First-principles data

orthorhombic FeGaTeO6 [Cmmm] by r2SCAN+U -> total magnetic moment per atom 0.00 μB/atom
Ca2Os2O7 [Imm2] by DFT-r2SCAN -> maximum local magnetic moment 1.22 μ_B, saturation magnetic polarisation Js 0.00 T
tetragonal sodium nickel phosphide NaNi2P2 [I4/mmm] by r2SCAN+rVV10 -> E_f -0.58 eV/atom
orthorhombic Gd-Ni-Zn compound Gd2NiZn3 [Pmc2_1] by DFT-PBE -> computed bandgap 0.00 eV